First-principles data

formula  symmetry  theory  root mean square displacement (RMSD) of Li along the crystallographic a axis at 298 K [Å]  RMS atomic displacement (Li, b axis, 298 K) [Å]  root mean square atomic displacement (Li, ∥ c, 298 K) [Å]  root mean square displacement (RMSD) of B along the crystallographic a axis at 298 K [Å]  RMS atomic displacement (B, b axis, 298 K) [Å]  root mean square atomic displacement (B, ∥ c, 298 K) [Å]
BLi<sub>3</sub>S<sub>3</sub>  Pnma, orthorhombic  r²SCAN  0.155  0.168  0.167  0.119  0.117  0.118